First-principles data

[PBEsol ΔSCF on HSE06 geometries] amorphous HfO2 on an amorphous InGaZn4O7 substrate, O atom (bonded to 4 Hf at 2.01 to 2.80 Å; 2.6 Å into the amorphous HfO2 from the interface) in a stack (remark: atoms' shifts narrowly missed their lab check; one small model of the interface; includes this model's interface dipole): O 1s BE shift (reference: mean peak position inside the amorphous InGaZn4O7 film) = -0.74 eV, initial-state O 1s core-level shift with respect to the average line position inside the a-InGaZn4O7 = -0.95 eV, final-state part of the O 1s CLS (vs. a-InGaZn4O7 interior mean) = 0.21 eV
[r²SCAN] amorphous In-Ga oxide (In:Ga = 3:1), In atom (neighbours O at 2.12, 2.12, 2.14, 2.16, 2.29 and 2.36 Å; nearest metal Ga at 3.05 Å; 3.98 Å from the defect) at an O vacancy (charge +2; the missing O was bonded to 2 In and 2 Ga; nearest metals In at 2.2 Å, Ga at 2.4 Å, In at 2.5 Å, Ga at 2.6 Å and Ga at 3.4 Å) (remark: such values missed their lab check, which had only other elements; a learned potential made the glass; includes a lasting rearrangement of the glass): ¹¹⁵In quadrupolar coupling constant C_Q = -164 MHz, asymmetry parameter η of the electric field gradient tensor = 0.88
[ωB97X-D3(BJ)] exchange reaction ScBr3(g) + AlH3(g) → ScHBr2(g) + AlH2Br(g): length of the reacting Sc–Br bond in the first reactant = 2.41 Å, Mayer bond order in reactant 1 of the Sc–Br bond involved in the reaction = 1.12, Hirshfeld charge of Sc in the first reactant = 0.59 e, separation between the Al and H atoms of the second reactant's reacting bond = 1.59 Å, MBO(Al–H) for the reacting bond in the second reactant = 0.95, charge on the aluminum centre in the second reactant by Hirshfeld partitioning = 0.49 e
[rev-vdW-DF2] MoO(NH)Cl2* → MoO(NH)Cl* + Cl* on the Mo/N-terminated β-Mo2N(001) surface (remark: this method puts whole depositions too far uphill): reaction energy E_rxn, non-interacting separate adsorbates = 0.32 eV
[LC-ωPBE-D3(BJ)/SMD//B3LYP-D4] the aqueous oxidation of the Si-Si bond of SiHF-Si on an edge of a ten-atom cage cut from silicon and capped with H, as on a (100) face (a cluster model of silicon) by HO2⁻, 3 further explicit waters, etchant at 1 mol/L, multistep oxidation (remark: this method missed its lab check): Gibbs free energy of the reactant complex relative to the separated reactants at 25 °C = 20.6 kJ mol⁻¹, free energy of the adduct intermediate relative to the isolated reactants at 25 °C = -30.3 kJ mol⁻¹, G_rel of TS2 (Si–O formation + Si–Si scission + O–O scission + H transfer, 25 °C, zero at isolated reactants) = 16.9 kJ mol⁻¹, G_rel of the product complex (25 °C, reference: infinitely separated reactants) = -519.0 kJ mol⁻¹
[ωB97M-V//ωB97X-D3(BJ)] gaseous RuOCl, name: chlorooxoruthenium (remark: a ground state's spin is unsure; lacks the spin-orbit correction): proportion of Ru 4d character in the vertically ionised molecular orbital = 42 %, proportion of O 2p character in the vertically ionised molecular orbital = 24 %, proportion of Ru 5s character in the vertically ionised molecular orbital = 22 %, proportion of Cl 3p character in the vertically ionised molecular orbital = 6 %, portion of the vertically ionised orbital falling outside the shells occupied in the free atoms = 5 %, RMS radius of the vertically ionized orbital = 1.5 Å
[ωB97X-D3(BJ)] exchange reaction ZrCl4(g) + Al(CH3)3(g) → Zr(CH3)Cl3(g) + Al(CH3)2Cl(g): length of the reacting Zr–Cl bond in the first reactant = 2.31 Å, Mayer bond order in reactant 1 of the Zr–Cl bond involved in the reaction = 1.12, Hirshfeld charge of Zr in the first reactant = 0.63 e, separation between the Al and C atoms of the second reactant's reacting bond = 1.96 Å, MBO(Al–C) for the reacting bond in the second reactant = 1.05, charge on the aluminum centre in the second reactant by Hirshfeld partitioning = 0.59 e
[r²SCAN] the Σ3 (55-1)/(117)[1-10] asymmetric tilt grain boundary in fcc Cu: nearest-neighbor Cu-Cu distance (shortest) = 2.42 Å
[r2SCAN ΔSCF on r2SCAN+rVV10 geometries] amorphous HfO2 with 6.7 OH groups/nm², C atom (bonded to 2 O and C, and to O of the surface) of intact adsorbed CF3COOH, coverage 0.84 per nm² (remark: not checked against measurements; one small patch, and a learned potential made the glass; at best metastable, as a reacted form is lower; a bond of the surface opens): C 1s BE shift (reference: C attached to C and 2 O in CF3COOH vapor) = -2.38 eV, C 1s chemical shift in the initial-state approximation, referenced to carbon bonded to 2 O and one C in the free CF3COOH molecule = -0.43 eV, C 1s final-state shift vs. C with 2 O and one C as nearest neighbors in CF3COOH vapor = -1.95 eV
[transition-state theory on HSE06-D3(BJ)//r2SCAN+rVV10] amorphous SiO2 with 4.1 OH/nm², reaction O-H* + Hf(MeCp)2Me(OMe) → O-Hf(MeCp)2(OMe)* + CH4 (Hf(MeCp)2Me(OMe) = methoxo(methyl)bis(methylcyclopentadienyl)hafnium) at a full inhibitor layer of bis(dimethylamino)dimethylsilane (bound by SiMe2(NMe2)2 + H* → SiC4H12N* + C2H7N; 2.1 per nm²), 1.45 nm² cell, gas at 10 Pa (remark: not checked against measurements; one patch of a glass that a learned potential made; the slab has a lower form; with estimated vibrations): Ea(from adsorbed state, 250 °C) in the Arrhenius rate law = 1.59 eV, base-10 logarithm of the unimolecular rate constant from the adsorbed state in s⁻¹ at 250 °C = -2.6, lg(k_rev/s⁻¹), T = 250 °C = 7.5, log10 of the reactive sticking probability at 250 °C = -12.7
[DLPNO-CCSD(T)/CBS//B3LYP-D4 plus ωB97M-V/SMD solvation] the aqueous cleavage of the Al-O bond of Al(OH)2(H2O)-OAl(OH)2(H2O) (a cluster model of Al2O3) by acid hydrolysis with H3O⁺, 3 further explicit waters, etchant at 1 mol/L, hydrolysis (remark: this method missed its lab check; includes the metal's uptake of water; the metal may hold too few waters; forms with a further bridge, which can be much lower, were left out): Gibbs free energy of the reactant complex relative to the separated reactants at 25 °C = -41.9 kJ mol⁻¹, free energy barrier to Al–O bond breaking measured from the isolated reactants at 25 °C = 16.5 kJ mol⁻¹, G_rel of the product complex (25 °C, reference: infinitely separated reactants) = -1.2 kJ mol⁻¹
[r2SCAN+rVV10//rev-vdW-DF2] elementary step CH2CHCHCH2O* + O* → CH2CHCCH2O* + OH* on Ru(10-11) (remark: the same calculation in rev-vdW-DF2 missed its lab check): activation energy Ea (reference: reactants adsorbed separately) = 1.32 eV